DFT results

BaSrMg2F8 (space group I-4)
functional: r²SCAN
constant-volume specific heat (Cv, 298 K): 0.608 J/g·K

Rb2UO4 (space group I4/mmm)
functional: r²SCAN
constant-volume specific heat (Cv, 298 K): 0.319 J/g·K

SrHf4(AsO4)6 (space group R-3)
functional: r²SCAN
constant-volume specific heat (Cv, 298 K): 0.389 J/g·K

SrGaH5 (space group Pnma)
functional: r²SCAN
constant-volume specific heat (Cv, 298 K): 0.555 J/g·K